- NbI4 (niobium tetraiodide) (space group #36): HSE06 calculated Eg^dir 1.01 eV
- Li3As (lithium arsenide) (space group #225): HSE06 calculated Eg^dir 3.22 eV
- Sr3H2Br4 (space group #11), spin-restricted: PBE calculated Eg^dir 4.10 eV
- Be2MgSe3 (space group #36): HSE06 calculated Eg^dir 4.47 eV
- Hg2Ag5Cl9 (space group #12): HSE06 calculated Eg^dir 2.60 eV
- TcAg2Cl6 (space group #162): r2SCAN+rVV10 calculated Eg^dir 1.47 eV
- ordered Hf0.5Zr0.5Se2 (space group #10): HSE06 calculated Eg^dir 1.22 eV
- KBi2CuS4 (space group Cmcm): r2SCAN+rVV10 calculated Eg^dir 0.79 eV
- Rb2Te (rubidium telluride) (space group #189): HSE06 calculated Eg^dir 2.34 eV
- FeLa2AgO6 (space group #14): PBE calculated Eg^dir 0.33 eV
- aragonite calcium carbonate: r2SCAN calculated Eg^dir 4.90 eV
- CrVB2O6 (space group #148): PBE calculated Eg^dir 0.39 eV
- Bi2Ag3Ba3Sb (space group #156): HSE06 calculated Eg^dir 0.26 eV, crystallographic density Dx 7.10 g cm⁻³
- Tc2LaLiO6 (space group #26): PBEsol calculated Eg^dir 0.57 eV
- HfSiP2N6 (space group C2/c): HSE06 calculated Eg^dir 4.20 eV
- NiRb2O3 (space group #63): r2SCAN calculated Eg^dir 0.61 eV